| Crystal | Symmetry | Case | Method | Result |
|---|---|---|---|---|
| B11 AgTi | - | Li-on-Ag substitution, on 1 of 16 sublattice sites | DFT-PBEsol | mean density of states in a window of roughly ±0.4 eV centred on EF 0.568 states/eV per atom |
| dyscrasite (Ag3Sb) | Pmm2 | Zn-on-Ag substitution (site 3 of 3), 16.7% Zn-doped | PBEsol+D3(BJ) | mean density of states in a window of roughly ±0.4 eV centred on EF 0.304 states/eV per atom |
| HfZr2C3 | Immm | - | DFT-PBEsol | mean density of states in a window of roughly ±0.4 eV centred on EF 0.159 states/eV per atom; direction-averaged ωp 3.264 eV; directionally averaged resistivity–mean free path product 30.66 10⁻¹⁶ Ω m²; enthalpy of mixing ΔH_mix from the Fm-3m end members ZrC and HfC 3.215 meV/atom |
| SnC | P3m1 | B-on-C substitution (site 1 of 3), on 1 of 12 sublattice sites | PW91 | mean density of states in a window of roughly ±0.4 eV centred on EF 0.100 states/eV per atom |